Computed values

According to DFT-r2SCAN, Ga on Al's site in alpha-Al2O3 [R-3c] (neutral) has a Ga displacement from the ideal lattice site of 0.06 angstrom.
According to DFT-r2SCAN, Ga on C's site in 3C-SiC [F-43m] (charge -1) has a Ga displacement from the ideal lattice site of 0.00 angstrom.
According to DFT-r2SCAN, gallium on the indium site in ZB InP (uncharged) has a Ga displacement from the ideal lattice site of 0.00 angstrom.